In2SeS (space group P-6m2), +1% biaxial strain in the (0001) plane by PBE+D3(BJ) -> lattice constant a 3.985 angstrom, cell parameter along the c axis 16.30 angstrom, volumetric mass density 5.048 g/cm^3, mean NN distance 2.601 angstrom, smallest first-neighbour distance of indium 2.557 angstrom, maximum distance from In to its first-shell neighbors 2.794 angstrom
SnCuO₂ (space group P4mm, No. 99) by DFT-LDA -> mean atomic volume 14.6 A^3/atom
Co2PtSi6 (space group P-3m1), on the lattice of Co2NiSi6 by DFT-LDA -> mean NN distance 2.218 angstrom, average Pt-site bond length (8 nearest neighbors) 2.397 angstrom
NaInO (space group P4/mmm, No. 123) by DFT (PBEsol) -> density of states within about 0.2 eV of the Fermi energy 0.218 states/eV per atom
wurtzite magnesia, +1.5% shear strain between [11-20] and [1-100] by DFT (PBEsol) -> calculated smallest valence-to-conduction band gap at the same k-point 3.367 eV; vs experimental value: unstrained MgO (Fm-3m): band gap = 7.8 eV (direct)
Hg₃Mg₅S₄Se₄ (space group R3m, No. 160), +3% biaxial strain in the (0001) plane by DFT (PBE) -> lattice strain Δd/d0 of the (0001) planes -2.295 %
Ga2ScN3 (space group P63mc) by PET-OMat-S (machine-learned potential) -> E_form -0.86 eV/atom
CdPbRb₂Cl₆ (space group P4/mmm, No. 123) by DFT (PBEsol) -> volumetric mass density 3.683 g/cm^3, mean NN distance 2.835 angstrom, lattice constant a 5.455 angstrom, cell parameter along the c axis 10.65 angstrom, average Rb-site bond length (12 nearest neighbors) 3.832 angstrom